{"formula": "amorphous SiO2 with 4.1 OH/nm²", "case": "reaction O-H* + Hf(NMe2)4 → O-Hf(NMe2)3* + HNMe2 (Hf(NMe2)4 = tetrakis(dimethylamido)hafnium) at a full inhibitor layer of trimethoxy(propyl)silane (bound by Si(nPr)(OMe)3 + H* → SiC5H13O2* + CH4O; 2.8 per nm²), 1.45 nm² cell, gas at 10 Pa", "xc": "transition-state theory on ωB97M-V//r2SCAN+rVV10", "remark": "not checked against measurements; from a constrained structure, not a true saddle; one patch of a glass that a learned potential made; the slab has a lower form; with estimated vibrations", "lg(r_net / s⁻¹) per site, competing pathways excluded, T = 150 °C": -19.4, "lg(r_net / s⁻¹) per site, competing pathways excluded, T = 250 °C": -16.7, "lg(r_net / s⁻¹) per site, competing pathways excluded, T = 350 °C": -14.9}
{"formula": "non-crystalline Si3N4 with 4.3 surface NH2 and 4.3 surface NH per square nanometer", "case": "reaction N-H* + MoO2Br2 → N-MoO2Br* + HBr at a full inhibitor layer of acetylacetone (enol) (bound by Hacac + NH2* → C5H7O2* + NH3; 3.4 per nm²), less one molecule per cell,, 1.16 nm² cell, gas at 10 Pa", "xc": "transition-state theory on r2SCAN+rVV10", "remark": "not checked against measurements; from a constrained structure, not a true saddle; its edge-sharing tetrahedra may be unusually reactive; one patch of a glass that a learned potential made; the products lie above the transition state; the slab has a lower form; with estimated vibrations", "lg(r_net / s⁻¹) per site, competing pathways excluded, T = 250 °C": -2.6, "lg(r_net / s⁻¹) per site, competing pathways excluded, T = 400 °C": -1.7, "lg(r_net / s⁻¹) per site, competing pathways excluded, T = 550 °C": -1.2}